Within BEEF-vdW, full-Heusler SnNi2Zr (110) (t_film = 6.6 Å) is found to have a surface energy of 1.54 J m⁻². Within r2SCAN+rVV10, the (100) surface of Cd3Zn2S2Te3 (space group Imm2) (8.6 Å film) (remark: doubtful: it includes the strain energy of another functional's geometry) is found to have a surface energy of 0.41 J m⁻². Within r2SCAN, Al2CuCo2 (110) (space group I4/mmm) (t_film = 8.0 Å) (remark: doubtful: it includes the strain energy of another functional's geometry) is found to have a surface energy of 1.70 J m⁻². Within PET-OMat-S (machine-learned potential), Co5Mn (110) (space group P4/mmm) (t_film = 5.2 Å) is found to have a surface energy of 2.55 J m⁻². Within LDA, IrKSe2 (11-20) (space group R-3m) (t_film = 11.6 Å) (remark: doubtful: it includes the strain energy of another functional's geometry) is found to have a surface energy of 0.96 J m⁻². Within PBEsol, the (110) surface of Ta5Mn4Fe (space group P4/mmm) (4.3 Å film) is found to have a surface energy of 2.91 J m⁻². Ga3In2As2Sb3 (100) (space group Imm2) (t_film = 6.5 Å) was studied in HISS (remark: doubtful: it includes the strain energy of another functional's geometry), where its surface energy equals 0.61 J m⁻². Within GAM, AuPdSrSi2 (100) (space group I-4m2) (t_film = 6.5 Å) (remark: doubtful: it includes the strain energy of another functional's geometry) is found to have a surface energy of 0.82 J m⁻². The (010) surface of MoPAs (space group Cmc21) (17.2 Å film) was studied in PBEsol, where its surface energy equals 1.25 J m⁻². Al3AuY3Ge2 (10-10) (space group P-62m) (t_film = 6.0 Å) was studied in PBEsol, where its surface energy equals 1.20 J m⁻². Cu2Au3Ge (110) (space group P4/mmm) (t_film = 4.4 Å) was studied in PBEsol, where its surface energy equals 1.07 J m⁻². NiFeHf6 (100) (space group I4/mmm) (t_film = 11.2 Å) was studied in vdW-DF3-opt1 (remark: doubtful: it includes the strain energy of another functional's geometry), where its surface energy equals 1.87 J m⁻². Within PBEsol, ZnPd2Mg6 (11-20) (space group P-3m1) (t_film = 4.6 Å) is found to have a surface energy of 0.83 J m⁻². Rh4Ir (110) (space group I4/m) (t_film = 4.2 Å) was studied in PET-OMAD-S (machine-learned potential), where its surface energy equals 2.80 J m⁻². Within rev-vdW-DF2, Nb3Ti3GeSi2 (10-10) (space group P-62m) (t_film = 5.9 Å) (remark: doubtful: it includes the strain energy of another functional's geometry) is found to have a surface energy of 2.79 J m⁻². The (100) surface of BaAu2BiSb (space group P4/nmm) (4.9 Å film) was studied in r2SCAN+rVV10 (remark: doubtful: it includes the strain energy of another functional's geometry), where its surface energy equals 0.65 J m⁻².